Computed values

We ran hybrid DFT (HSE06) on monoclinic Ho$_{2}$O$_{6}$S in C2/c (remark: 4f levels left out) and found that its computed E$_{g}$^dir is 7.22 eV and its computed E$_{g}$ (with SOC) is 7.12 eV.
When pyrochlore Zr$_{2}$Sm$_{2}$O$_{7}$ is calculated with r2SCANh (remark: 4f levels left out), the computed E$_{g}$^dir is 4.72 eV.